Calculated properties

crystal & symmetry & theory & result \\
\hline
intermetallic MgGa$_3$Al & Cmce & DFT-r2SCAN & volume 18 Å³ per atom \\
HfZnSi & Pnma & DFT-r2SCAN & electrons per atom (filled shells, Hf 5d) 3.5; band centre from the Fermi level (filled shells, Hf 5d) -2.87 eV; electrons per atom (filled shells, Zn 3d) 9.9; band centre from the Fermi level (filled shells, Zn 3d) -8.38 eV; electrons per atom (filled shells, Si 3p) 3.4; band centre from the Fermi level (filled shells, Si 3p) -4.19 eV \\